Calculated properties

Formula; Symmetry; System; Method; Result
HfTe; I41md; -; r²SCAN+SOC; V/N 23 Å3/atom
CdPtSn2O6; Cmmm; -0.75% [001] uniaxial strain; BLYP; "DOS near E_F (about ±0.2 eV) 0.099 states/eV per atom; E_strained − E_unstrained 0.448 meV/atom; uniaxial stress σ (positive in tension) -1.395 GPa"
Zn2PtAg; Pmmm; -; r²SCAN; bulk modulus 138 GPa
Sc2ZrAlN; P4/mmm; -; r²SCAN; electrical resistivity at 300 K 26 μΩ cm
K2AgIrH6; P-3m1; -; LDA+SOC; electron effective mass 0.67 m₀
InB3Sb2As2; Cm; -; PET-OMAD-S (machine-learned potential); formation energy from the elements 0.4 eV atom⁻¹
MgNbGa2; P4/mmm; -; r²SCAN; calculated energy band gap 0.0 eV
CrFeCoPb; F-43m; -; GGA-PBEsol; bulk modulus 179 GPa